Calculated properties

| compound | symmetry | case | functional | remark | defect formation energy [eV] |
|---|---|---|---|---|---|
| Hf3ZrS5Se3 | P3m1 | neutral S vacancy (site 5 of 5), 36-atom cell, from the pure elements | MACE-MPA-0+D3(BJ) (machine-learned potential) | - | 3.60 |
| Hg₄ZnSe₂Te₃ | Cm | neutral V_Hg (site 2 of 4), 30 atoms per supercell, pure elements as reference | r2SCAN+D4 | - | 1.11 |
| UPTe | I4/mmm | neutral V_P, 30 atoms per supercell, pure elements as reference | PET-OMat-S (machine-learned potential) | - | 1.46 |
| In₂GaAlP₄ | Amm2 | neutral V_In, 32 atoms per supercell, pure elements as reference | vdW-DF2 | - | 3.50 |
| V6Al2C | Immm | neutral V vacancy (14-fold site), 36-atom cell, from the pure elements | BLYP | doubtful: it includes the strain energy of another functional's geometry | 2.35 |
| SrCaIr₂Si₂ | P4mm | neutral V_Ca, 24 atoms per supercell, pure elements as reference | OFR2 | doubtful: it includes the strain energy of another functional's geometry | 2.28 |
| Ta₂Nb | I4/mmm | neutral Oᵢ, supercell of 27 atoms, under niobium-rich conditions | SevenNet-l3i5 (machine-learned potential) | - | 0.17 |
| ZrPdTe₄ | P3̄m1 | neutral Te_Zr, 24 atoms per supercell, pure elements as reference | rev-vdW-DF2 | - | 3.49 |
| La₂IrPt₃Ga₄ | P4̄m2 | neutral Hᵢ, 30 atoms per supercell, pure elements as reference | PET-OMAD-S (machine-learned potential) | - | -0.14 |
| TiPdGe | F4̄3m | neutral V_Pd, 48 atoms per supercell, pure elements as reference | WC | doubtful: it includes the strain energy of another functional's geometry | 2.35 |
| K2Te5 | C2/m | neutral Te vacancy (4-fold site), 28-atom cell, K-rich | r2SCAN | doubtful | 0.31 |
| CoNiGe4 | Fmmm | neutral Ni vacancy, 24-atom cell, from the pure elements | r2SCAN | - | 0.79 |